Simulation summary

Task: estimate the PBEsol + Kubo-Greenwood result for randomly placed Li atoms on Al sites in Al3Li (space group Pm-3m) (5.8 per 100 lattice sites, or 8% of the Al sites, atoms at rest, averaged over directions) (remark: not checked against measurements).
Answer: residual (zero-temperature) resistivity 16.1 μΩ cm and residual resistivity per unit defect concentration 2.8 μΩ cm per % of sites

Task: estimate the PBEsol + Kubo-Greenwood result for randomly distributed Si vacancies in PtSi (space group Pnma, no. 62) (12% of Si sites, equivalent to 6.0 per 100 total lattice sites, no thermal vibrations, isotropic average) (remark: not checked against measurements; the perfect host distorts too; part may come from the host's own distortion; a cell changed shape, which a film might not allow).
Answer: residual (zero-temperature) resistivity 115 μΩ cm and residual resistivity per unit defect concentration 19 μΩ cm per % of sites

Q: What does r²SCAN + Kubo-Greenwood on PBEsol geometries give for randomly distributed V vacancies in Al3V (space group I4/mmm, no. 139) (D0₂₂ structure, 6.2 defects per 100 lattice sites, i.e. 25% of the V sublattice, static lattice, directionally averaged) (remark: not checked against measurements; unreliable and perhaps mostly an artifact, as the method gives even the perfect crystal a sizable resistivity; the host has few or slow carriers, so it may be off severalfold)?
A: The residual (zero-temperature) resistivity is 331 μΩ cm and the residual resistivity per unit defect concentration is 53 μΩ cm per % of sites.

Q: What does PBEsol + Kubo-Greenwood give for randomly placed Ru vacancies in RuSi (space group Pm-3m) (2.8 per 100 lattice sites, or 6% of the Ru sites, atoms at rest, averaged over directions) (remark: not checked against measurements; the extrapolation to zero broadening is over 20% unsure)?
A: The residual (zero-temperature) resistivity is 14.7 μΩ cm and the residual resistivity per unit defect concentration is 5.2 μΩ cm per % of sites.

Task: estimate the r²SCAN + Kubo-Greenwood on PBEsol geometries result for randomly placed interstitial O atoms in Mo3Al (space group Pm-3n) (6.2 per 100 lattice sites, atoms at rest, averaged over directions) (remark: not checked against measurements).
Answer: residual (zero-temperature) resistivity 103 μΩ cm and residual resistivity per unit defect concentration 16 μΩ cm per % of sites

Q: What does r²SCAN + Kubo-Greenwood on PBEsol geometries give for random substitution of silicon by germanium in NiSi (space group Pnma, no. 62) (12% of Si sites, equivalent to 6.2 per 100 total lattice sites, no thermal vibrations, isotropic average) (remark: not checked against measurements; the extrapolation to zero broadening is over 20% unsure; may be somewhat high, as the method gives the perfect crystal a resistivity too)?
A: The residual (zero-temperature) resistivity is 3.4 μΩ cm and the residual resistivity per unit defect concentration is 0.54 μΩ cm per % of sites.

Task: estimate the LDA + Kubo-Greenwood on PBEsol geometries result for atomic site-swapping disorder in AlLi (space group Fd-3m, no. 227) (degree of long-range order η = 0.75, 1 for perfect order, 0 for a random alloy, no lattice vibrations, isotropic average) (remark: not checked against measurements).
Answer: residual (zero-temperature) resistivity 91.1 μΩ cm

Q: What does LDA + Kubo-Greenwood on PBEsol geometries give for random substitution of aluminum by platinum in AlPt (space group P2_13, no. 198) (12% of Al sites, equivalent to 6.2 per 100 total lattice sites, no thermal vibrations, isotropic average) (remark: not checked against measurements; the host has few or slow carriers, so it may be off severalfold; spin-orbit coupling, which is left out, would probably raise it)?
A: The residual (zero-temperature) resistivity is 99.7 μΩ cm and the residual resistivity per unit defect concentration is 16 μΩ cm per % of sites.

Q: What does LDA + Kubo-Greenwood on PBEsol geometries give for randomly distributed B interstitials in Ir (space group Fm-3m, no. 225) (c = 12.0/100 per lattice site, no phonons, direction-averaged) (remark: not checked against measurements; spin-orbit coupling, which is left out, would probably raise it)?
A: The residual (zero-temperature) resistivity is 21.7 μΩ cm and the residual resistivity per unit defect concentration is 1.8 μΩ cm per % of sites.

Q: What does LDA + Kubo-Greenwood on PBEsol geometries give for randomly distributed Zr vacancies in AlZr (space group Cmcm, no. 63) (12% of Zr sites, equivalent to 6.2 per 100 total lattice sites, no thermal vibrations, isotropic average) (remark: not checked against measurements; many defects may have changed form on relaxing)?
A: The residual (zero-temperature) resistivity is 156 μΩ cm and the residual resistivity per unit defect concentration is 25 μΩ cm per % of sites.

Q: What does r²SCAN + Kubo-Greenwood on PBEsol geometries give for randomly distributed Si vacancies in SiY (space group Cmcm, no. 63) (12% of Si sites, equivalent to 6.2 per 100 total lattice sites, no thermal vibrations, isotropic average) (remark: not checked against measurements; run without spin, though such a defect may be magnetic)?
A: The residual (zero-temperature) resistivity is 140 μΩ cm and the residual resistivity per unit defect concentration is 22 μΩ cm per % of sites.

Q: What does PBEsol + Kubo-Greenwood give for randomly placed B atoms on Si sites in WSi2 (space group I4/mmm) (5.8 per 100 lattice sites, or 9% of the Si sites, atoms at rest, averaged over directions) (remark: not checked against measurements; over 15% unsure, as the sampled cells differ; the extrapolation to zero broadening is over 20% unsure; the host has few or slow carriers, so it may be off severalfold)?
A: The residual (zero-temperature) resistivity is 25.6 μΩ cm and the residual resistivity per unit defect concentration is 4.4 μΩ cm per % of sites.

Q: What does r²SCAN + Kubo-Greenwood on PBEsol geometries give for randomly placed Ti vacancies in TiN (space group Fm-3m) (2.9 per 100 lattice sites, or 6% of the Ti sites, atoms at rest, averaged over directions) (remark: not checked against measurements)?
A: The residual (zero-temperature) resistivity is 24.3 μΩ cm and the residual resistivity per unit defect concentration is 8.4 μΩ cm per % of sites.

Q: What does LDA + Kubo-Greenwood on PBEsol geometries give for randomly distributed Al vacancies in Al3Sc (space group Pm-3m, no. 221) (16% of Al sites, equivalent to 12.0 per 100 total lattice sites, no thermal vibrations, isotropic average) (remark: not checked against measurements)?
A: The residual (zero-temperature) resistivity is 115 μΩ cm and the residual resistivity per unit defect concentration is 9.6 μΩ cm per % of sites.

Task: estimate the r²SCAN + Kubo-Greenwood on PBEsol geometries result for random substitution of tungsten by aluminum in W (space group Im-3m, no. 229) (c = 12.0/100 per lattice site, no phonons, direction-averaged) (remark: not checked against measurements; spin-orbit coupling, which is left out, would probably raise it).
Answer: residual (zero-temperature) resistivity 122 μΩ cm and residual resistivity per unit defect concentration 10 μΩ cm per % of sites

Q: What does r²SCAN + Kubo-Greenwood on PBEsol geometries give for randomly distributed C interstitials in Al2Cu (space group I4/mcm, no. 140) (c = 11.9/100 per lattice site, no phonons, direction-averaged) (remark: not checked against measurements)?
A: The residual (zero-temperature) resistivity is 109 μΩ cm and the residual resistivity per unit defect concentration is 9.2 μΩ cm per % of sites.

Q: What does LDA + Kubo-Greenwood on PBEsol geometries give for atomic site-swapping disorder in AlHf (space group Cmcm, no. 63) (degree of long-range order η = 0.00, 1 for perfect order, 0 for a random alloy, no lattice vibrations, isotropic average) (remark: not checked against measurements; the lattice partly rebuilt itself on relaxing; a cell changed shape, which a film might not allow)?
A: The residual (zero-temperature) resistivity is 171 μΩ cm.

Task: estimate the PBEsol + Kubo-Greenwood result for Ru30Al45O25 in the amorphous state (quenched from the melt, no thermal motion) (remark: the same calculation in r2SCAN missed its lab check on glasses; the true value may be far higher, owing to localization; its elements have begun to separate, so it may depend on the cell's size; a learned potential made the glass).
Answer: residual electrical resistivity ρ_res 407 μΩ cm

Task: estimate the PBEsol + Kubo-Greenwood result for randomly placed Ru vacancies in RuAl (space group Pm-3m) (2.8 per 100 lattice sites, or 6% of the Ru sites, atoms at rest, averaged over directions) (remark: not checked against measurements).
Answer: residual (zero-temperature) resistivity 18.8 μΩ cm and residual resistivity per unit defect concentration 6.6 μΩ cm per % of sites

Task: estimate the PBEsol + Kubo-Greenwood result for atomic site-swapping disorder in Si2Ti (space group Fddd, no. 70) (degree of long-range order η = 0.51, 1 for perfect order, 0 for a random alloy, no lattice vibrations, isotropic average) (remark: not checked against measurements; the lattice partly rebuilt itself on relaxing; a cell changed shape, which a film might not allow; not fully relaxed).
Answer: residual (zero-temperature) resistivity 164 μΩ cm

Q: What does r²SCAN + Kubo-Greenwood on PBEsol geometries give for randomly distributed Sc vacancies in ScSi (space group Cmcm, no. 63) (12% of Sc sites, equivalent to 6.2 per 100 total lattice sites, no thermal vibrations, isotropic average) (remark: not checked against measurements)?
A: The residual (zero-temperature) resistivity is 144 μΩ cm and the residual resistivity per unit defect concentration is 23 μΩ cm per % of sites.

Task: estimate the PBEsol + Kubo-Greenwood result for Ir65B35 in the amorphous state (quenched from the melt, no thermal motion) (remark: the same calculation in r2SCAN missed its lab check on glasses; a learned potential made the glass).
Answer: residual electrical resistivity ρ_res 136 μΩ cm

Q: What does r²SCAN + Kubo-Greenwood on PBEsol geometries give for randomly distributed N interstitials in Cu (space group Fm-3m, no. 225) (c = 12.0/100 per lattice site, no phonons, direction-averaged) (remark: not checked against measurements)?
A: The residual (zero-temperature) resistivity is 134 μΩ cm and the residual resistivity per unit defect concentration is 11 μΩ cm per % of sites.

Task: estimate the r²SCAN + Kubo-Greenwood on PBEsol geometries result for Al3Y in the amorphous state (quenched from the melt, no thermal motion) (remark: this method missed its lab check on glasses; a learned potential made the glass).
Answer: residual electrical resistivity ρ_res 130 μΩ cm